First-principles data

At the DD-r2SCAN level, a defect pair of a gallium vacancy defect and a silicon-for-gallium substitution (Vac$_{Ga}$–Si$_{Ga}$) in InGaZnO$_4$ (P2/m) (chemically ordered cations, lowest-energy relaxed structure in each charge state) (remark: not checked against measurements) shows a relaxation volume (charge -2, Fermi level at the valence band top) of 1.3 Å³, a relaxation volume (charge -2, Fermi level at the conduction band bottom) of -6.1 Å³, a slope of the formation energy with tensile biaxial strain in the (001) plane (charge -2, Fermi level at the valence band top) of -120 meV/% and a slope of the formation energy with tensile strain under uniaxial stress along [100] (charge -2, Fermi level at the valence band top) of 14 meV/%.

At the transition-state theory on HSE06-D3(BJ)//r2SCAN+rVV10 level, the reaction O-H* + HfCl4 → O-HfCl3* + HCl at a full inhibitor layer of 1,3-diisopropylimidazol-2-ylidene (bound by IiPr + H* → C9H17N2*; 0.7 per nm²) on a-SiO$_2$ slab with 4.1 surface OH per nm² (1.45 nm² supercell, gas pressure 10 Pa) (remark: not checked against measurements; one patch of a glass that a learned potential made; the slab has a lower form; with estimated vibrations) shows a log10 of the net rate per site in s⁻¹, ignoring competing reactions (150 °C) of -1.4, a log10 of the net rate per site in s⁻¹, ignoring competing reactions (250 °C) of 1.4 and a log10 of the net rate per site in s⁻¹, ignoring competing reactions (350 °C) of 3.2.